loss of one H atom from adsorbed CH3C(C)C(CH2)(CH3)O to the Ru(0001) surface, leaving CH3C(C)C(CH)(CH3)O* and H* / rev-vdW-DF2 / C-H distance in the transition state (breaking bond): 1.70 Å / magnitude of the transition state's imaginary frequency (rigid slab): 818 cm-1 / net Bader charge on the adsorbate in the transition state: -1.27 e / zero-point correction to the forward barrier: -0.14 eV